Computed values

cubic potassium bromide (KBr) (Pm-3m, #221) by PBEsol → bulk modulus B_0 18 GPa; vs expt.: bulk modulus 17 GPa (CsCl structure, high-pressure phase, equation-of-state fit extrapolated to zero pressure, high-pressure X-ray diffraction)
trigonal HfSiC2 (P3m1, #156) by PET-OMAD-S (machine-learned potential) → bulk modulus B_0 167 GPa